Calculated properties

Compound	Space group	Case	Functional	Bader partial charge q on one aluminum atom lying 3.6 Å from the defect center [e]
alpha-Al<sub>2</sub>O<sub>3</sub>	R-3c	point defect Zn<sub>Al</sub>, charge -1	r2SCAN	2.52